DFT results

At the RPBE level, orthorhombic Sr3Pd2As2(0 0 1) in Immm, #71 shows an adsorption energy of O by RPBE of -0.61 eV.

According to RPBE, orthorhombic NiPtGe(2 1 0) in Pnma, #62 has an adsorption energy of O by RPBE of 1.12 eV.

At the RPBE level, the (10-10) surface of Rh2PbTe in P-6m2 shows an adsorption energy of O by RPBE of 1.44 eV, an adsorption energy of OH by RPBE of 0.51 eV and an adsorption energy of O less that of OH by RPBE of 0.93 eV.

At the RPBE level, rhombohedral LaHfN2(10-14) in R-3m, #166 shows an adsorption energy of O by RPBE of -1.24 eV, an adsorption energy of CH3 by RPBE of 0.48 eV and an adsorption energy of O less that of CH3 by RPBE of -1.72 eV.

At the RPBE level, the (110) surface of W in Im-3m shows an adsorption energy of O by RPBE of -1.52 eV.

At the RPBE level, monoclinic IrTe2(2 0 -1) in C2/m, #12 shows an adsorption energy of O by RPBE of 1.39 eV.

At the RPBE level, tetragonal Pd4S(1 0 0) in P-421c, #114 shows an adsorption energy of O by RPBE of 1.21 eV, an adsorption energy of O less that of OOH by RPBE of -2.25 eV and an adsorption energy of OOH by RPBE of 3.46 eV.